DFT results

r2SCAN run on Sn3Hg3Se4Te2 in No. 12 finished: density of states within about 0.4 eV of the Fermi level = 0.269 states/eV per atom